DFT results

## Ag5BiSe5 (C2/m, monoclinic)
r2SCAN meta-GGA results
elastic constant (C44): 12.3 GPa
elastic constant (C55): 22.2 GPa
elastic constant (C66): 12.4 GPa
elastic constant (C15): -4.4 GPa
elastic constant (C25): 2.5 GPa
elastic constant (C35): 12.1 GPa

## Ti3Fe2 (P4/mmm)
r2SCAN meta-GGA results
formation energy: -0.2 eV per atom

## Sc2GeS (R-3m, rhombohedral)
r2SCAN meta-GGA results
permittivity at 633 nm (ε1): 4.6
permittivity at 633 nm (ε2): 14

## Zn3CoAl8O16 (P-4m2, tetragonal)
r2SCAN+U results
electron density of states mass: 0.41 m_e
effective density of conduction states at 300 K: 6.5e+18 per cm³
distance to the next conduction band of its spin: 0.17 eV
hole mass: 48 m_e
hole density of states mass: 21 m_e
effective density of valence states at 300 K: 2.4e+21 per cm³

## BaCaRh2Si2 (P4mm)
r2SCAN+rVV10 results
absorption of a small sphere in water (400 to 700 nm): 22 μm²/μm³
absorption of a small sphere in water (700 to 1350 nm): 7.2 μm²/μm³

## VTeS (C2/m, monoclinic)
r2SCAN+rVV10 results
largest spin moment within a sphere: 1.33 μB

## Au2Be (I4/mmm)
r2SCAN meta-GGA results
resistivity times mean free path along worst axis: 8.91 ×10⁻¹⁶ Ω m²

## RhV2S4 (C2/m, monoclinic)
r2SCAN meta-GGA results
formation energy: -1.0 eV per atom

## C7H7Cl2NO2S (P-1, triclinic)
r2SCAN+rVV10 results
electrons per atom (filled shells, N 2p): 3.9
band centre from the valence band top (filled shells, N 2p): -5.69 eV
electrons per atom (filled shells, S 3p): 1.4
band centre from the valence band top (filled shells, S 3p): -7.44 eV
electrons per atom (filled shells, Cl 3p): 5.1
band centre from the valence band top (filled shells, Cl 3p): -3.36 eV

## BaNi2In5 (Immm, orthorhombic)
r2SCAN meta-GGA results
reflectance (450 nm): 55 %
reflectance (550 nm): 50 %
reflectance (633 nm): 54 %
reflectance (650 nm): 56 %

## MgMnF4 (Cmmm)
r2SCAN+U results
quadrupole coupling size (Mn): 8.18 MHz
highest NQR line (Mn): 2.38 MHz

## Mn5B6 (Cmmm, orthorhombic)
r2SCAN + SOC results
magnetic anisotropy constant: 0.69 MJ/m³
magnetic anisotropy energy: 0.078 meV per magnetic atom
magnetic anisotropy field: 1.2 T
magnetic hardness parameter: 0.64
bound on the energy product: 423 kJ/m³
spin magnetisation: 1.46 T